Simulation summary

compound & space group & system & method & result \\
\hline
CaPb$_{5}$ & #65 & spin-orbit: if heavy & Eliashberg theory (on r²SCAN's linear response, with PBEsol's spin-orbit correction) & superconducting critical temperature T$_{c}$ from the isotropic Eliashberg equations 6.2 K; r2SCAN superconducting critical temperature from the anisotropic Eliashberg equations with any spin–orbit coupling (SOC) correction applied 6.3 K; EPC constant λ 1.83; α²F-weighted log-average phonon energy from r2SCAN, including any correction for SOC 3.9 meV; r2SCAN electronic specific heat coefficient γ, including any spin-orbit correction 19.71 mJ/(mol K²); clean-limit λ$_{L}$ (r2SCAN, SOC-corrected where applicable) 77 nm \\
gallium orthoniobate (GaNbO$_{4}$) & #12 & - & hybrid DFT (HSE06) & formation enthalpy -2.4 eV/atom \\